Computed values

When Tl2CaSnTe4 (space group No. 121) is calculated with HSE06, the calculated electronic band gap is 0.89 eV.

We ran r²SCAN on YMnCu (space group Imma) and found that its calculated electronic band gap is 0.00 eV.

We ran r2SCAN+D3 on brucite MDH and found that its calculated electronic band gap is 5.35 eV.

We ran r2SCAN+U+rVV10 on LiTiCl3 (space group No. 155) and found that its calculated electronic band gap is 1.89 eV.

We ran PBE on Sm2TiN3 (space group No. 164) (remark: 4f levels left out) and found that its calculated electronic band gap is 0.00 eV.

We ran HSEsol on WICl3 (space group Immm) and found that its calculated electronic band gap is 0.93 eV.

When Ba3In2O5Cl2 (space group No. 139) is calculated with DD-r2SCANH with spin-orbit coupling, the calculated electronic band gap is 4.12 eV.

Experimentally, BaGe2 (orthorhombic, Pnma) has a band gap of 1.0 eV. We ran r²SCAN on barium digermanide (space group No. 5) and found that its calculated electronic band gap is 0.37 eV.

In the lab, PbSeO3 (P21/m) shows a band gap of 3.17 eV. We ran PBE on lead(II) selenite (space group No. 14) and found that its calculated electronic band gap is 3.37 eV.

When CsGa3As2Se2 (space group No. 119) is calculated with HSE06, the calculated electronic band gap is 1.61 eV.

When ordered Hf0.5Zr0.5S2 (space group No. 74) is calculated with HSE06, the calculated electronic band gap is 1.22 eV.

We ran HSE06 on Sb4O4(SO4)(OH)2 (space group Pca21) and found that its calculated electronic band gap is 4.59 eV.

When K2BeS2 (space group No. 72) is calculated with HSE06, the calculated electronic band gap is 4.31 eV.

When ordered Ba0.5Sr0.5HgO2 (space group No. 12) is calculated with HSE06, the calculated electronic band gap is 3.96 eV.

When Li2MgS2 (space group No. 31) is calculated with HSE06, the calculated electronic band gap is 4.53 eV.

When CsTaSe3 (space group No. 194) is calculated with HSEsol, the calculated electronic band gap is 0.00 eV.